First-principles data

| Compound | System | Method | Remark | Result |
|---|---|---|---|---|
| F2-adsorbed hydroxylated wurtzite ZnO(0001) slab with 5.6 bridging OH/nm² | coverage 0.92 per nm², reacted: split into 2 × F (on Zn), 1 F-F bond opened | r2SCAN+rVV10 | a self-trapped state could be lower; the gap nearly closes, so it's sensitive to the cell and method; the slab has an unscreened polarization field | summed Bader charge over the original adsorbate atoms -1.59 e; vacuum level shift ΔE_vac due to adsorption 0.98 eV; size of the Hirshfeld-partitioned spin moment on the adsorbed species 0.00 μ_B |
| F2/hexagonal La2O3(0001) (clean) | coverage 0.83 per nm², reacted: split into 2 × F (on La), 1 F-F bond opened | r2SCAN+rVV10 | - | summed Bader charge over the original adsorbate atoms -1.61 e; vacuum level shift ΔE_vac due to adsorption 0.27 eV |